Computed values

formula; space group; system; functional; remark; result
HNMe2 adsorbed on Si(111), with one H on each top Si atom; -; coverage 0.87 per nm², intact; r2SCAN+rVV10; not checked against measurements; binding energy to the surface (negative if bound) -0.27 eV
Ca_Ba at the 180° (100) domain wall in tetragonal BaTiO3; -; strained to match SrTiO3 in a and b, defect carrying charge 0 at (0, 0, 0) in units of the non-polar parent's lattice vectors, sheet density of one defect per 65 Å² of wall, wall translated with a flat profile; PBEsol on r2SCAN+rVV10 geometries; not checked against measurements; domain-wall propagation barrier in the absence of the defect, at equal wall area 0.307 eV
Si–O bond cleavage in Si(OH)3-OSiH3 (a cluster model of SiO2) by H2PO4⁻ in aqueous solution; -; 3 extra explicit H2O, [etchant] = 1 M, associative pathway; ωB97M-V/SMD//B3LYP-D4; this method missed its lab check; "electronic energy of the reactant complex relative to the isolated reactants -60.0 kJ/mol; ΔE‡_el (separated reactants → TS1, Si-O bond formation) -30.1 kJ/mol; E_el(INT1, adduct) − E_el(separated reactants) -35.2 kJ/mol; electronic energy change from the isolated reactants to transition state 2 (hydrogen transfer) -1.1 kJ/mol; electronic energy of the adduct intermediate IM2 with respect to the separated reactants -3.9 kJ/mol; ΔE(TS3, Si–O cleavage) relative to isolated reactants -1.3 kJ/mol"
hexagonal tantalum(III) nitride (TaN); P-6m2; WC prototype, tensile loading in the [0001] direction at fixed hydrostatic pressure P = 4 GPa, other stresses relaxed, stress and strain referenced to equilibrium at P; RPBE; -; "true tensile stress at 1% strain 7.34 GPa; true tensile stress at 2.5% strain 17.7 GPa; true tensile stress at 5% strain 33.5 GPa; true tensile stress at 7.5% strain 47.5 GPa; true tensile stress at 10% strain 60.0 GPa; true tensile stress at 12.5% strain 70.9 GPa"
bare Ir(111) surface; -; "Ti atom (in I2Ti; bonded to 2 I, and to 4 Ir of the surface) of reacted TiI4 (split into I2Ti (on Ir) and 2 × I (on Ir)), coverage = 0.98/nm2"; r2SCAN on r2SCAN+rVV10 geometries; other products may be lower; "Bader atomic charge q(Ti) in the electronic ground state 1.46 e; q_Bader(Ti) with the core hole (hole charge included) 1.10 e; number of electrons gained by the adsorbate on core-hole formation from Bader analysis, which overestimates the charge transfer 1.23"
an isolated pair of neutral In and Tl atoms; -; lowest electronic state found, relative to the separate atoms; scalar-relativistic Hartree-Fock; "not checked against measurements; lacks spin-orbit coupling, which matters here"; "interaction energy ΔE_int at 2 Å 5.294 eV; interaction energy ΔE_int at 2.2 Å 2.128 eV; interaction energy ΔE_int at 2.4 Å 0.685 eV; interaction energy ΔE_int at 2.6 Å 0.062 eV"
coherent periodic TiO2/ZrO2 multilayer in the anatase structure with (100)-oriented layers; -; 2 cation layers alternating with 1, no applied stress, C2/m space group; GGA-PBEsol; not checked against measurements; "minimum Γ-point optical phonon wavenumber (36-atom cell, without LO/TO splitting) 60 1/cm; highest optical phonon frequency at q = 0 (36-atom cell, no non-analytical correction) 845 1/cm"
SiH4 adsorbed on the bare a-Al2O3 surface (a = amorphous); -; coverage 0.90 per nm², reacted: split into SiH3 (on O) and H (on Al), 1 Si-H bond opened; r2SCAN+rVV10; "not checked against measurements; one small patch, and a learned potential made the glass; other products may be lower"; E_ads for reactive adsorption from the gas phase (negative if exothermic) -1.44 eV
non-crystalline In–Ga–Zn oxide with [In]:[Ga]:[Zn] = 5:1:6; -; "Zn atom (bonded to 4 O; 2.27 Å from the defect) at an O vacancy holding two H (charge +2; as one H on metal and a hydroxyl; the missing O was bonded to 1 In and 3 Zn; nearest metals Zn at 1.8 Å, In at 2.0 Å, Zn at 2.4 Å, Zn at 2.4 Å and In at 3.6 Å)"; LAK on r2SCAN geometries; "such values missed their lab check; a learned potential made the glass; includes a lasting rearrangement of the glass; the sign means little, as η is near 1"; ⁶⁷Zn quadrupole coupling constant (C_Q) 14.1 MHz
fully NH-covered TiN(111), with NH on the N sites that continue the bulk lattice; -; "surface N atom (bonded to 3 Ti, and to Si of the adsorbate; 0.1 Å above the adsorbate-free surface's top heavy atom) beside the adsorbed product of the step N-H* + SiMe3(NMe2) → N-SiMe3* + HNMe2, coverage = 1.08/nm2"; RPBE ΔSCF on r2SCAN+rVV10 geometries; "its lab check passed, but had no case like this; an idealized termination; the product may have lower forms"; "Fermi-referenced N 1s XPS binding energy calibrated to a single measured peak 396.37 eV; N 1s core-level shift with respect to the substrate line -0.85 eV"
zinc- and tin-codoped wurtzite GaN, with 16.7% and 16.7% of cation sites occupied, respectively; -; fully relaxed, single Ga32Zn8Sn8N48 SQS; GGA-PBEsol; "not checked against measurements; the gap is narrow, which makes responses unsure"; electromechanical coupling factor kt² 2.0 %
monoclinic zirconium oxide; -; Hg(Zr) center, charge-state-specific ground-state geometry; HSE06 hybrid DFT; not checked against measurements; "lowest principal elastic dipole moment at charge -2 and E_F = E_v (positive sign: defect expands the lattice) 6.2 eV; intermediate principal double-force moment of the defect (elastic dipole, positive = expansive), charge -2, Fermi level at the top of the valence band 13.2 eV; largest elastic dipole eigenvalue at charge -2, Fermi energy at the valence-band maximum (positive if the lattice expands) 18.4 eV"
low-density amorphous InGaZnO4 (4.75 g/cm³); -; "O atom (neighbours In at 2.09 Å (which has 5 O), In at 2.14 Å (5 O), In at 2.22 Å (5 O), In at 2.32 Å (5 O); 2.66 Å from the defect) at an O vacancy (charge +2; the missing O was bonded to 3 In; nearest metals In at 2.3 Å, In at 2.5 Å, In at 2.7 Å, Ga at 3.2 Å and Ga at 3.6 Å), broadened by 1 eV, energy scale aligned to the experimental peak of ZnO"; LAK with a full core hole on r2SCAN geometries; "not checked against measurements; a learned potential made the glass"; "peak absorption cross section at the oxygen K edge (1st peak out of 2) 1.10 Mb; σ_abs at O K-edge peak 2 of 2 0.62 Mb"
gas-phase reaction RhCp(C2H4)2 + H2 → RhH(C2H4)2 + CpH; -; -; r2SCAN-D4//PBE0-D3(BJ); not checked against measurements; enthalpy change of the reaction at 298 K 166.7 kJ/mol
wurtzite AlN containing 8.33 at.% indium relative to total cations; -; (0001) film, +2% biaxial strain, one Al44In4N48 SQS, single-domain; GGA-PBEsol; not checked against measurements; "e33 1.89 C m⁻²; e31 -0.52 C m⁻²; e15 -0.23 C m⁻²; e31,f -1.19 C m⁻²"
orthorhombic HfRhSi; Pnma; structure optimized with r2SCAN, axes chosen so that c > a > b; HSE06 + Boltzmann transport with a constant mean free path; "the same calculation in r2SCAN missed its lab check; a component's sign depends on the scattering that is assumed"; "ordinary Hall coefficient R_0 at 295 K in a weak field parallel to a (negative for electron-like carriers) -1.32 ×10⁻¹⁰ m³/C; ordinary R_H (B ∥ b, B → 0, 295 K) 2.38 ×10⁻¹⁰ m³/C; weak-field ordinary Hall constant at 295 K for a c-axis field (positive if hole-like) 1.02 ×10⁻¹⁰ m³/C; ordinary R_H at 295 K (low-field limit, directional average, negative if electron-like) 0.692 ×10⁻¹⁰ m³/C"
clean Ge(001)-(2×1) surface, ε_xx = ε_yy = +1.5%; -; "reaction Si2H6(g) → SiH3* + SiH3* (dissociative adsorption; the two halves go to facing atoms of two dimer rows) at whichever two nearby dimer atoms give the lowest path (bare Ge and bare Ge), 2.64 nm² supercell"; r2SCAN+rVV10; "not checked against measurements; other bonds change too; the product isn't quite the equation's"; product energy referenced to the separated reactants 0.11 eV
molybdenum at the coincidence-lattice interface of copper (111) with the (0001) face of β-phase Si3N4; -; one impurity atom per 0.50 nm², near-coincidence match of 9:1 surface cells, in-plane rotation 0°, misfit accommodated by straining Si3N4 -0.3% and -0.3%; r2SCAN meta-GGA; "this method missed its lab check; an idealized interface, with no sites tried inside the Si3N4; the conductor would break within itself first; the fracture surfaces are metastable"; "solute-induced change in the work of separation per solute atom in the Rice-Wang model, solute on the Cu side after fracture (negative = embrittling) 0.68 eV; ΔW_sep (solute on the Cu fracture surface) 0.22 J/m2"
non-crystalline In–Ga–Zn oxide with [In]:[Ga]:[Zn] = 2:2:1; -; "Ga atom (bonded to 4 O; 2.99 Å from the defect) at interstitial H (charge -1; as a hydroxyl; nearest metals Zn at 2.5 Å, Ga at 2.5 Å, In at 2.7 Å, Ga at 2.8 Å and Ga at 2.8 Å)"; HSE06 on r2SCAN geometries; "such values missed their lab check; a learned potential made the glass; metals trap two of the electrons, and in HSE06 such forms are almost never as stable as charge +1"; ⁷¹Ga QCC (C_Q) -13.5 MHz
SiCl2I(ads) → SiCl2(ads) + I(ads) on CoSi(100) with mixed Co/Si termination; -; -; rev-vdW-DF2; not checked against measurements; energy of reaction with all species adsorbed separately 0.06 eV
Pd5AgP; P4/mmm; (100) top surface, current along [010], single crystal with fully diffuse surfaces; r2SCAN + a Boltzmann size-effect model; "not checked against measurements; its bulk resistivity comes from a calculation that missed its lab check"; "295 K resistivity of a square nanowire, 5 nm × 5 nm cross-section 32.9 μΩ-cm; 295 K resistivity of a square nanowire, 10 nm × 10 nm cross-section 20.8 μΩ-cm; 295 K resistivity of a square nanowire, 20 nm × 20 nm cross-section 14.6 μΩ-cm"
reaction Ru(chd)(CO)3* + O* → Ru(cyclo[CH2CHCHCHCHCH])(CO)3* + OH* on Ru(0001); -; chd: 1,3-cyclohexadiene; RPBE//rev-vdW-DF2; this method puts whole depositions too far uphill; energy of reaction with all species adsorbed separately 0.74 eV
amorphous SiO2 with 4.1 OH per nm²; -; band of the antisymmetric deformation of CH3 bonded to Si (4 modes per cell) at the reacting site before the step O-H* + O-SiMe2(NMe2)* → (O)2SiMe2* + HNMe2 (earlier: SiMe2(NMe2)2 binds at O-H and loses NMe2 as HNMe2), 1.5 nm² cell; r2SCAN+rVV10; "such values missed their lab check in r2SCAN+rVV10; one small patch, and a learned potential made the glass"; "lowest harmonic normal-mode frequency within the band 1433 1/cm; max. harmonic freq. in the band 1451 1/cm"
F interstitial in 2:1:3 (In:Ga:Zn) amorphous In-Ga-Zn oxide; -; site where it relaxes to a fluoride ion in the -1 charge state, d(F–In) = 2.15, 2.17, 2.62 Å, E_F = E_C, μ_F = ½E(F2); HSE06 hybrid DFT; "a learned potential made the glass; not checked against measurements; one site in one model"; E_form, charge state -1 -3.42 eV
gas-phase dissociative electron attachment e⁻ + ZrCpBr3 → ZrBr3⁻ + Cp; -; -; ωB97M-V//ωB97X-D3(BJ); "not checked against measurements; a ground state's spin is unsure"; E_th (thermochemical, 0 K) 2.70 eV
non-crystalline In–Ga–Zn oxide with [In]:[Ga]:[Zn] = 4:1:1; -; "In atom (bonded to 6 O and 1 H; to 6 O without the defect; 2.04 Å from the defect) at interstitial H (charge -1; as H on metal; nearest metals In at 1.9 Å, In at 2.0 Å, Ga at 2.8 Å, In at 3.0 Å and In at 3.1 Å)"; r2SCAN meta-GGA; "such values missed their lab check, which had only other elements; a learned potential made the glass; usually not the lowest form at this charge; the sign means little, as η is near 1"; "C_Q (e²qQ/h) of ¹¹⁵In 186 MHz; η_Q 0.91"
fragmentation of adsorbed CHNCH into HCN and CH adspecies on Si-terminated CoSi2(111); -; -; rev-vdW-DF2; -; "d(N–C) at the transition state for the bond being cleaved 2.08 Å; imaginary frequency of the transition state (magnitude, rigid slab) 252 1/cm; net Bader charge of the adsorbate at the transition state -2.40 e; ΔZPE‡ (forward) -0.08 eV"
an isolated pair of neutral As and Nb atoms; -; lowest electronic state found; scalar-relativistic r2SCAN; -; "relative energy E_rel of the second-lowest vs. the lowest electronic configuration found at 1.2 Å 0.20 eV; relative energy E_rel of the second-lowest vs. the lowest electronic configuration found at 1.3 Å 0.69 eV; relative energy E_rel of the second-lowest vs. the lowest electronic configuration found at 1.5 Å 0.47 eV; relative energy E_rel of the second-lowest vs. the lowest electronic configuration found at 1.6 Å 0.10 eV; relative energy E_rel of the second-lowest vs. the lowest electronic configuration found at 1.8 Å 0.24 eV; relative energy E_rel of the second-lowest vs. the lowest electronic configuration found at 2 Å 0.26 eV"
SrTiO3 with the perovskite structure; -; coherent (110) film on SrMoO3, SG P1, axes a_pc ≤ b_pc, monodomain, 0 K, const. strain; r2SCAN+rVV10 with PBEsol's Born charges and ε∞; "this method missed its lab check; the cell is polar, so this may be a frozen ferroelectric's response; its symmetry isn't settled; omits the quantum motion that keeps real SrTiO3 non-polar"; "lowest principal value of the static dielectric constant κ 71.1; intermediate principal static dielectric constant 143; static dielectric constant ε_s (largest principal component) 219"
wurtzite GaN; P63mc; Si on Ga's site, charge +1, atom: Ga with 4 N at 1.94 to 2.01 Å, 3.2 Å from the defect; HSE06 ΔSCF on r2SCAN geometries; such values missed their lab check, which had only other elements; binding-energy shift of the Ga 2p photoemission peak from its position in the defect-free material 0.54 eV
gaseous GaCl2(OMe)⁻; -; doublet, anion of: dichloro(methoxo)gallium; ωB97X-D3(BJ); -; "zero-point energy 1.180 eV; lowest normal-mode frequency (harmonic) 54 1/cm; highest harmonic frequency 3024 1/cm"
surface reaction cyclo[CH2CHCHCHCHCHCHCH](ads) → cyclo[CHCHCHCHCHCHCHCH](ads) + H(ads) on Cu(111); -; -; rev-vdW-DF2; -; "d(C–H) at the transition state for the bond being cleaved 1.56 Å; imaginary frequency of the transition state (magnitude, rigid slab) 1007 1/cm; net Bader charge of the adsorbate at the transition state -0.47 e; ΔZPE‡ (forward) -0.19 eV"